[r2SCAN meta-GGA] CaZnPH (P6_3mc, #186): electron-phonon coupling strength calculated with r2SCAN at a hole concentration of 0.05 per atom = 0.31, r2SCAN ω_ln for hole doping of 0.05 per atom = 23.7 meV, superconducting critical temperature T_c at a hole doping of 0.05 per atom (anisotropic theory, r2SCAN) = 0.1 K, r2SCAN superconducting transition temperature at a doping of 0.05 holes per atom = 0.1 K